Q: What does PET-OMAD-S (machine-learned potential) give for Li6LaSc [P4/mmm] (remark: doubtful: it relaxed to a cell whose proportions differ from the given one's by over 8%)?
A: The elastic constant C11 is 32.64 GPa, the elastic constant C12 is 8.11 GPa, the elastic constant C13 is 15.86 GPa, the elastic constant C33 is 23.48 GPa and the elastic constant C44 is 6.98 GPa.

Q: What does MACE-MPA-0 (machine-learned potential) give for ZnAl2C [R-3m] (remark: doubtful: the cell is unstable against strain in DFT)?
A: The elastic constant C11 is 150.5 GPa, the elastic constant C12 is 28.88 GPa, the elastic constant C13 is 2.89 GPa, the elastic constant C33 is 223.9 GPa and the elastic constant C44 is -25.26 GPa.

Task: estimate the DFT-PBEsol result for KP6 [Pm-3m].
Answer: elastic constant C11 21.69 GPa, elastic constant C12 24.49 GPa and elastic constant C44 -1.06 GPa

Q: What does PET-OMat-S (machine-learned potential) give for In3AlN3Sb [P3m1]?
A: The elastic constant C11 is 141.8 GPa, the elastic constant C12 is 67.52 GPa, the elastic constant C13 is 18.73 GPa, the elastic constant C33 is 71.10 GPa and the elastic constant C44 is -4.86 GPa.

Q: What does SevenNet-0 (machine-learned potential) give for CaCu2Te2 [P-3m1] (remark: doubtful: the cell is unstable against strain in DFT)?
A: The elastic constant C11 is 72.85 GPa, the elastic constant C12 is 46.45 GPa, the elastic constant C13 is 45.45 GPa, the elastic constant C33 is 73.55 GPa and the elastic constant C44 is -49.14 GPa.

Task: estimate the MACE-MPA-0 (machine-learned potential) result for RhCu6 [R-3m].
Answer: elastic constant C11 234.5 GPa, elastic constant C12 110.2 GPa, elastic constant C13 81.45 GPa, elastic constant C33 268.6 GPa and elastic constant C44 28.11 GPa

Q: What does SevenNet-l3i5 (machine-learned potential) give for Zn4NiMnGa2 [P4/mmm] (remark: not the ground state)?
A: The elastic constant C11 is 127.7 GPa, the elastic constant C12 is 60.87 GPa, the elastic constant C13 is 81.27 GPa, the elastic constant C33 is 187.5 GPa and the elastic constant C44 is 33.31 GPa.

Q: What does PET-OMat-S (machine-learned potential) give for InGa2Se4 [P-42m]?
A: The elastic constant C11 is 36.71 GPa, the elastic constant C12 is 37.53 GPa, the elastic constant C13 is 22.07 GPa, the elastic constant C33 is 37.79 GPa and the elastic constant C44 is -25.48 GPa.

Q: What does SevenNet-l3i5 (machine-learned potential) give for Nb3CuFe2 [P4/mmm] (remark: doubtful: it relaxed to a cell whose proportions differ from the given one's by over 8%)?
A: The elastic constant C11 is 221.1 GPa, the elastic constant C12 is 189.6 GPa, the elastic constant C13 is 171.6 GPa, the elastic constant C33 is 207.7 GPa and the elastic constant C44 is -9.16 GPa.

Q: What does DFT-PBEsol give for Pt3PdCo4 [P4mm]?
A: The elastic constant C11 is 451.1 GPa, the elastic constant C12 is 112.3 GPa, the elastic constant C13 is 186.6 GPa, the elastic constant C33 is 333.7 GPa, the elastic constant C44 is 139.1 GPa and the Poisson's ratio (Hill average) is 0.296.

Task: estimate the PET-OMat-S (machine-learned potential) result for ZnAg2Mn2O6 [R-3].
Answer: elastic constant C11 206.5 GPa, elastic constant C12 82.57 GPa, elastic constant C13 57.27 GPa, elastic constant C33 148.9 GPa and elastic constant C44 -13.85 GPa

Task: estimate the DFT (LDA) result for Ti3PbO [Pm-3m] (remark: doubtful).
Answer: elastic constant C11 99.32 GPa, elastic constant C12 187.9 GPa and elastic constant C44 22.35 GPa

Q: What does PET-MAD-S 1.6 (machine-learned potential) give for CsBiCl6 [R-3m]?
A: The elastic constant C11 is 24.06 GPa, the elastic constant C12 is 5.88 GPa, the elastic constant C13 is 0.55 GPa, the elastic constant C33 is 21.83 GPa and the elastic constant C44 is -2.89 GPa.

Task: estimate the EAM (force field) result for Ta3Co2 [I4/mmm].
Answer: elastic constant C11 143.7 GPa, elastic constant C12 143.8 GPa, elastic constant C13 138.2 GPa, elastic constant C33 219.5 GPa and elastic constant C44 57.90 GPa

Task: estimate the PET-MAD-S 1.6 (machine-learned potential) result for In2Ga3N2Sb3 [R3m].
Answer: elastic constant C11 51.71 GPa, elastic constant C12 73.34 GPa, elastic constant C13 46.63 GPa, elastic constant C33 126.8 GPa and elastic constant C44 22.67 GPa

Task: estimate the DFT-r2SCAN result for Y2TaNbSn2 [P-4m2] (remark: doubtful: the cell is unstable against strain in DFT).
Answer: elastic constant C11 114.5 GPa, elastic constant C12 117.2 GPa, elastic constant C13 60.56 GPa, elastic constant C33 179.5 GPa and elastic constant C44 51.12 GPa

Q: What does DFT-PBEsol give for Co2Ir4GaAl [P4/mmm]?
A: The elastic constant C11 is 411.4 GPa, the elastic constant C12 is 138.1 GPa, the elastic constant C13 is 237.3 GPa, the elastic constant C33 is 313.7 GPa, the elastic constant C44 is 135.7 GPa and the Poisson's ratio (Hill average) is 0.359.

Q: What does DFT-PBEsol give for Li2Se [Pn-3m] (remark: doubtful: the cell is unstable against strain in DFT)?
A: The elastic constant C11 is 16.53 GPa, the elastic constant C12 is 21.71 GPa and the elastic constant C44 is 4.03 GPa.

Task: estimate the PET-OMat-S (machine-learned potential) result for Fe4ZnGa3 [R-3m].
Answer: elastic constant C11 220.9 GPa, elastic constant C12 85.25 GPa, elastic constant C13 49.10 GPa, elastic constant C33 258.6 GPa and elastic constant C44 32.77 GPa

Task: estimate the MACE-MPA-0 (machine-learned potential) result for Y6IrSe12 [R-3].
Answer: elastic constant C11 61.47 GPa, elastic constant C12 44.10 GPa, elastic constant C13 33.21 GPa, elastic constant C33 52.69 GPa and elastic constant C44 9.01 GPa

Q: What does PET-OMat-S (machine-learned potential) give for ScPd3B [Pm-3m]?
A: The elastic constant C11 is 238.9 GPa, the elastic constant C12 is 102.6 GPa and the elastic constant C44 is -7.78 GPa.

Q: What does DFT-PBEsol give for MgTiO3 [P4mm] (remark: doubtful: the cell is unstable against strain in DFT)?
A: The elastic constant C11 is 178.3 GPa, the elastic constant C12 is 38.18 GPa, the elastic constant C13 is 49.55 GPa, the elastic constant C33 is 69.28 GPa and the elastic constant C44 is -156.7 GPa.

Q: What does PET-OMAD-S (machine-learned potential) give for Sc2In2C [R-3m] (remark: doubtful: the cell is unstable against strain in DFT)?
A: The elastic constant C11 is 133.9 GPa, the elastic constant C12 is 51.02 GPa, the elastic constant C13 is 25.73 GPa, the elastic constant C33 is 188.0 GPa and the elastic constant C44 is -146.9 GPa.

Task: estimate the SevenNet-l3i5 (machine-learned potential) result for double perovskite Ba2CoWO6.
Answer: elastic constant C11 88.84 GPa, elastic constant C12 138.7 GPa and elastic constant C44 69.28 GPa